Simulation summary

compound; space group; case; theory; remark; result
In4GaP4As; Imm2; (010) surface, 4.1 Å film; MACE-MPA-0 (machine-learned potential); -; specific surface energy 0.47 J/m^2
Ba3SiO; Imma; P substituting for O, 1 in 6; r²SCAN; -; "unit cell dimension a 7.690 Å; lattice parameter b 11.08 Å; c 7.654 Å; mean dopant–neighbour distance over the 6 closest atoms 2.995 Å; change in cell volume per atom 5.609 %"
trigonal TaVN (tantalum vanadium nitride); P3m1; Vac(V)⁰, relative to the pure elements, supercell of 27 atoms; HSE06; doubtful: it includes the strain energy of another functional's geometry; E_form 2.72 eV
tetragonal intermetallic Ti3RhZn2; P4mm; -; SevenNet-0 (machine-learned potential); -; average volume per atom 15.5 Å³/atom
tetragonal intermetallic ScZr4Cu; P4/mmm; -; HSE06; doubtful: it includes the strain energy of another functional's geometry; formation energy from the elements -0.01 eV atom⁻¹
tetragonal intermetallic Sc5Rh4Sn; P4/mmm; -; PET-OMAD-S (machine-learned potential); without LO-TO splitting; highest Γ-point phonon frequency 305 cm^-1
monoclinic SnSi15 (tin silicide); Cm; -; r²SCAN; -; "unit cell dimension a 6.742 Å; lattice parameter b 3.893 Å; c 25.59 Å"
monoclinic Co3Pd3HfGe4 (cobalt palladium hafnium germanide); Pm; -; PET-OMat-S (machine-learned potential); -; "polycrystalline transverse sound velocity 2.308 km/s; θ_D^el 315.1 K"
Tl2PtCl4Br2; I4/mmm; (101) surface, 11.4 Å film; HSE06; -; electron affinity χ 4.70 eV
Pb2HgS3; C2/m; (100) surface, 12.0 Å film; r²SCAN+SOC; -; specific surface energy 0.25 J/m^2
orthorhombic BaScCuSe3 (barium scandium copper selenide); Cmcm; -; PBEsol; -; formation energy from the elements -1.53 eV atom⁻¹
cubic Mn7LaO12; -; V(Mn)⁰ (4-fold site), relative to the pure elements, supercell of 40 atoms; r²SCAN; -; E_form 4.32 eV
Ga8Te5S3; Pm; -; r²SCAN+D3(BJ); -; electron effective mass 0.28 m0
orthorhombic Li2TlCl3 (lithium thallium chloride); Immm; (0 1 0) face, slab thickness = 12.8 Å; HSE06; -; VBM depth below vacuum 7.08 eV
trigonal intermetallic Co6PdNi(11-20) slab; P3m1; slab thickness = 3.8 Å; PBEsol; -; WF 4.63 eV
tetragonal PH4I; P4/nmm; 2D slab, thickness of 3 layers; vdW-DF-C09; -; electron affinity χ 3.18 eV